- Sn2TaTe8Zr (P2/m, monoclinic): r2SCAN+D3(BJ) mean distance from the Te site to its 3 nearest neighbours 2.916 Å
- IrSnTe4 (P2/m, monoclinic): r2SCAN+D3(BJ) mean distance from the Te site to its 3 nearest neighbours 2.814 Å
- AsTe4Ti (P2/m, monoclinic): r2SCAN+D3(BJ) mean distance from the Te site to its 3 nearest neighbours 2.800 Å
- HfSnTe4 (C2/m, monoclinic): r2SCAN+D3(BJ) mean distance from the Te site to its 3 nearest neighbours 2.924 Å